DFT results

## β-Si3N4(0001) with 6.0 NH2 and 6.0 NH per nm², C atom (in C8H20N3W; bonded to N and 3 C; one of 2 alike) of the adsorbed product of the step N-W(NtBu)2(NMe2)* + NH3 → N-W(NtBu)2(NH2)* + HNMe2 (earlier: W(NtBu)2(NMe2)2 binds at N-H and loses NMe2 as HNMe2), coverage 0.67 per nm²
r²SCAN+rVV10 results
remark: the product may have lower forms
d(C–N): 1.45 Å
min. C-C bond distance: 1.53 Å
max. C-C bond distance: 1.54 Å
height along the surface normal, measured from the adsorbate-free slab's topmost heavy atom: 3.4 Å

## BN (boron nitride) in F-43m, B-site C neighboring a B vacancy, charge -2, Cs symmetry
r2SCAN meta-GGA results
smallest bond length r(C–N) at the defect centre: 1.391 Å
total spin moment m_spin: 0 μ_B

## (2×2)-O_fcc/Ir(111) at θ_O = 0.25, C atom (bonded to N and 3 C) of intact adsorbed tBuNH2, coverage 0.98 per nm²
r²SCAN+rVV10 results
d(C–N): 1.51 Å
min. C-C bond distance: 1.52 Å
max. C-C bond distance: 1.53 Å
height along the surface normal, measured from the adsorbate-free slab's topmost heavy atom: 2.3 Å